We ran PBEsol on r2SCAN geometries on Zn diffusion by exchange with a vacancy in RuAl [Pm-3m] (occupying the Ru lattice site, associated with a missing Ru atom) (remark: not checked against measurements; an upper bound; activation energies built on it missed their lab check) and found that its migration barrier in all three dimensions is 2.52 eV and its highest saddle-point energy for solute jumps, relative to the most stable solute–vacancy pair is 1.96 eV.